When the etch step (*O)2Si(OH)2 + HCOOH(g) → (*O)Si(OCHO)(OH)2 + *OH (HCOOH breaking the Si-O back bond; once the site has reacted with 1 H2O) on α-cristobalite SiO2(101) surface with 4.9 single silanols/nm² (supercell cross-section 1.63 nm²) is calculated with r2SCAN+rVV10, the zero-point correction to the activation barrier (from the adsorbed state) is 0.01 eV, the zero-point correction to the transition-state energy (relative to the separated reactants) is 0.08 eV, the zero-point correction to the adsorption energy before reaction is 0.07 eV and the zero-point correction to the reaction energy (from the separated reactants to the product) is 0.05 eV.
When the etch step (*Ge)2SiF2 + HF(g) → (*Ge)SiF3 + *GeH (HF breaking the Si-Ge back bond; once the site has reacted with 1 F2; Ge in place of two of the site's Si neighbours) on Si(100)-(2×1):F with one F on each dimer atom (1.18 nm^2 surface supercell) is calculated with r2SCAN+rVV10, the zero-point correction to the activation barrier (from the adsorbed state) is -0.12 eV, the zero-point correction to the transition-state energy (relative to the separated reactants) is -0.05 eV, the zero-point correction to the adsorption energy before reaction is 0.07 eV and the zero-point correction to the reaction energy (from the separated reactants to the product) is 0.03 eV.